Computed values

1. trigonal magnesium gallium sulfide (Mg2Ga2S5) (P-3m1), 2D form, 2L: TASK ionisation energy 5.84 eV
2. trigonal AuInBi intermetallic (P3m1): r²SCAN lattice constant a 4.702 Å, unit cell dimension c 12.41 Å
3. Mg3BN3 (P63/mmc), W substituting for Mg (3-fold site), 1 in 24: BEEF-vdW (remark: doubtful: it includes the strain energy of another functional's geometry) ΔE_sub 4.96 eV
4. orthorhombic manganese gallium germanide (Mn8Ga3Ge) (Amm2): r²SCAN theoretical density 6.391 g/cm³, ⟨d_NN⟩ 2.588 Å, lattice constant a 5.299 Å, lattice parameter b 5.296 Å, unit cell dimension c 13.36 Å, Ge–neighbour distance averaged over the 9 closest atoms 2.644 Å
5. orthorhombic tantalum niobium germanide (TaNb2Ge6) (C222), Hf substitutional on Ta, 1-in-4 replacement: PET-OMat-S (machine-learned potential) ΔE_sub -0.55 eV
6. MoIr8 intermetallic, thin (100)-oriented layer, slab thickness ca. 8 Å, Miller indices {110} in the underlying cubic lattice, Pt substitution at the outermost Ir positions: SOGGA workfunction 5.24 eV
7. Ga2B5P6Sb (R3m), neutral Sb-on-Ga antisite (3-fold site), 42-atom cell, from the pure elements: r²SCAN E_f 3.38 eV
8. tetragonal Pd3NiCu2 intermetallic (P4/mmm), (110)-oriented surface, d_slab = 8.3 Å: GGA-PBEsol net magnetization 0.23 Bohr magnetons per atom
9. cubic titanium ruthenium cobalt germanide (TiRuCoGe) (F-43m), neutral Ru vacancy, 32 atoms per supercell: r²SCAN density of states within about 0.4 eV of the Fermi energy 0.400 states/eV per atom, spin polarization around the Fermi energy 81.44 %, total spin magnetic moment of the cell 6.007 Bohr magnetons, maximum spin magnetic moment on a single atom 1.202 Bohr magnetons
10. Ga3TeSeS (Cm), sheet, 1 layer: MS1 (remark: doubtful) ionisation energy 5.28 eV
11. tetragonal hafnium niobium nitride (Hf4NbN4) (I4/m), neutral Nb vacancy, 36 atoms per supercell: r²SCAN density of states within about 0.4 eV of the Fermi energy 0.285 states/eV per atom
12. hexagonal SrAgBi intermetallic (P63mc), (11-20)-oriented surface, d_slab = 7.3 Å: r²SCAN ionisation energy 3.88 eV
13. monoclinic Nb2WMo8 intermetallic (C2/m), (001)-oriented surface, d_slab = 6.8 Å: HSE density of states within about 0.2 eV of the Fermi energy 0.752 states/eV per atom
14. (010)-oriented wurtzite-derived orthorhombic N2SnZn surface (Pna21), d_slab = 10.1 Å: HSE calculated smallest direct gap 1.450 eV
15. cubic UGa3 intermetallic (Pm-3m), Pb substitutional on Ga, 1-in-24 replacement: HSE ΔE_sub 0.79 eV
16. tetragonal calcium iridium nickel phosphide (CaIrNiP2) (I-4m2), (100)-oriented surface, d_slab = 3.9 Å: LDA workfunction 4.10 eV
17. Zr3TiAs4 (P3m1), neutral Zr vacancy (site 3 of 3), 32-atom cell: GGA-PBEsol density of states within about 0.4 eV of the Fermi energy 0.429 states/eV per atom
18. rhombohedral copper silver aluminum oxide (Cu3AgAl4O8) (R-3m): r²SCAN+D4 static dielectric constant κ 9.4
19. trigonal Br3ClH2Sc2 (P3m1), neutral H vacancy (site 2 of 2), 32 atoms per supercell: r²SCAN calculated largest spacing between adjacent energy levels near the Fermi level 1.990 eV, calculated occupied-unoccupied gap 0.592 eV
20. monoclinic ordered Hf0.75Zr0.25Se0.25Te1.75 (Cm), 2D form, thickness 1 layer: HSE06+D3(BJ) (remark: doubtful: it includes the strain energy of another functional's geometry) E_form -0.86 eV atom⁻¹
21. (101)-oriented tetragonal Br2Cl4PtTl2 surface (I4/mmm), d_slab = 5.7 Å: HISS (remark: doubtful: it includes the strain energy of another functional's geometry) surface energy 0.04 J/m²
22. hexagonal CaNi3Al2 intermetallic (P6/mmm), neutral Ca vacancy, 36 atoms per supercell: GGA-PBEsol density of states within about 0.4 eV of the Fermi energy 0.494 states/eV per atom
23. tetragonal NbGa intermetallic (I41/amd), (001)-oriented surface, d_slab = 9.8 Å: GGA-PBEsol (remark: doubtful) workfunction 4.11 eV
24. (100)-oriented tetragonal GaIn2P2Sb surface (I-4m2), d_slab = 8.4 Å: r²SCAN ionisation energy 4.71 eV